Computed values

compound, case, functional, remark, result
"dried amorphous SiO2, with strained, exposed Si and 1.4 free OH per nm²", "surface Si atom (bonded to 4 O, and to O of the adsorbate; 1.5 Å below the adsorbate-free surface's top heavy atom) beside intact adsorbed BuPO3H2, coverage 0.69 per nm²", r2SCAN+rVV10, "one small patch, and a learned potential made the glass; the surface is metastable, as it has a lower form; at best metastable, as a reacted form is lower", Si-O bond length (min) 1.71 Å; maximum bond distance r_max(Si–O) 1.82 Å; length of the Si-O bond to the adsorbed species 1.74 Å
"hydroxylated α-Al2O3(0001), with 15.3 bridging OH per nm²", "Si atom (in C6H15O3Si; bonded to 3 O, and to O of the surface) of the adsorbed product of the step O-H* + Si(OEt)4 → O-Si(OEt)3* + EtOH, coverage 0.73 per nm²", r2SCAN+rVV10, the product may have lower forms, Si-O bond length (min) 1.64 Å; maximum bond distance r_max(Si–O) 1.65 Å; length of the Si-O bond to the substrate 1.61 Å; Δz above the uppermost heavy atom of the adsorbate-free surface 1.7 Å